DFT results

- dried amorphous SiO2 surface exposing strained Si sites (free OH density 1.4 nm⁻²), reaction [C2H6N]* + MoO2Cl2 → Cl* + [C2H6N]MoO2Cl at a full inhibitor layer of (dimethylamino)trimethylsilane (bound by SiMe3(NMe2) → SiC3H9* + C2H6N*; 0.7 per nm²), 1.45 nm² periodic slab, gas held at 10 Pa: transition-state theory on rev-vdW-DF2//r²SCAN+rVV10 (remark: not checked against measurements; one patch of a glass that a learned potential made; the slab has a lower form; with estimated vibrations) lg(r_net / s⁻¹) per site, competing pathways excluded, T = 250 °C -13.7, lg(r_net / s⁻¹) per site, competing pathways excluded, T = 400 °C -10.7, lg(r_net / s⁻¹) per site, competing pathways excluded, T = 550 °C -8.8
- additional O atom in a-W2N, highest transition state along the easiest infinite diffusion path in a single cell, W neighbor distances 1.96/2.03/2.05 Å: r2SCAN meta-GGA (remark: a learned potential made the glass; no mode is imaginary here, as the unstable one also moves the host) vibration frequency of the softest of the three oxygen modes in a static host 345 cm-1, second-highest of the three vibrational frequencies of O in the frozen host 421 cm-1, vibrational frequency ν_max of O (highest of 3 modes, fixed host) 682 cm-1
- h-BN (space group P63/mmc), vacancy of N, at the measured lattice, charge 0, spin 1/2, about Cs symmetry, nucleus: B with 2 N at 1.46 to 1.48 Å, 2.42 Å from the atom with the most spin, mean of 2 alike: HSE06 hybrid DFT (remark: in a test radical the isotropic part was over 25% off the all-electron value) ¹¹B Fermi contact term A_iso 47.3 MHz, ¹¹B anisotropic hyperfine constant b (A∥ = a + 2b) 11.6 MHz
- gas-phase reaction Ga(C2H5)3 + HCl → Ga(C2H5)2Cl + C2H6: transition-state theory with Eckart tunneling on ωB97M-V//ωB97X-D3(BJ) (remark: this method missed its lab check on rates) log10 of the per-collision reaction probability at 100 °C in the high-pressure limit -5.7, log10 of the per-collision reaction probability at 200 °C in the high-pressure limit -5.4, log10 of the per-collision reaction probability at 300 °C in the high-pressure limit -5.1, log10 of the per-collision reaction probability at 400 °C in the high-pressure limit -4.9
- Al(C2H5)(EtCp) adsorbed on Al-terminated RuAl(100): r²SCAN+rVV10//rev-vdW-DF2 (remark: the same calculation in rev-vdW-DF2 missed its lab check) formation energy referenced to solid Al and gas-phase CH4 and H2 8.32 eV
- elementary step AlH3Cl* + * → AlH2Cl* + H* on Ru(0001): rev-vdW-DF2 Al–H distance in the transition state, breaking bond 2.49 Å, abs(ν_imag) at the TS, rigid slab 438 cm-1, net Bader charge on the adsorbate in the activated complex 0.35 e, ZPE(TS) − ZPE(reactant state) -0.06 eV
- cation-codoped polar orthorhombic HfO2 containing Y (3.12% of cation sites) and Nb (3.12% of cation sites), stress-free, Hf30YNbO64 SQS supercell, one configuration: r2SCAN meta-GGA (remark: not checked against measurements) bulk modulus (Voigt–Reuss–Hill average) 215 GPa, GH 115 GPa
- Hf0.5Zr0.5O2 (polar orthorhombic Pca2₁) doped with Gd on 12.5% of the cation sublattice and charge-balanced by vacancies on 3.12% of O sites, (001) film, -2% biaxial strain, Hf14Zr14Gd4O62 SQS cell, single domain, axis 1 = long axis, axis 3 ∥ P (fluorite reference): DFT (PBEsol) (remark: not checked against measurements) d33,f (clamped film, out-of-plane) -0.89 pm/V
- bare Cu(111) surface, reaction Zr(NMe2)4 → C8H23N4Zr* + H* (by C-H scission; Zr(NMe2)4 = tetrakis(dimethylamido)zirconium) at a full inhibitor layer of acetic acid (bound by AcOH → C2H3O2* + ½ H2; 6.7 per nm²), 1.48 nm² supercell: optB88-vdW//r²SCAN+rVV10 (remark: not checked against measurements; an unconfirmed saddle; the inhibitors move aside, over an unknown barrier) TS energy relative to separated reactants 0.49 eV, activation barrier relative to the adsorbed state 1.28 eV, shift of the transition-state energy by the inhibitor, inhibited less uninhibited surface, each at its best site 1.35 eV
- gas-phase reaction CH3CH(CH3)CHC(CH3)CH3 → CH3C(CH3)CC(CH3)CH3 + H2: rev-vdW-DF2//PBE0-D3(BJ) (remark: not checked against measurements) enthalpy of reaction at 298 K 136.9 kJ mol⁻¹
- the gas-phase dissociative electron attachment e⁻ + ScHEt2 → ScHEt⁻ + C2H5: B2GP-PLYP-D3(BJ)//ωB97X-D3(BJ) (remark: not checked against measurements) 0 K thermochemical threshold energy 2.27 eV
- a regular Si-Si bond with added F near the interface of SiO2 on Si(001) (model 3), 1.6 Å into the Si from interface 1: HISS (remark: one site in one model; the passivant doesn't stay bonded at the defect; the defect moves or rebonds away from this site; the same calculation in HSE06 missed its lab check) +1/0 CTL with respect to the VBM of Si 0.29 eV, 0/-1 CTL with respect to the VBM of Si 1.40 eV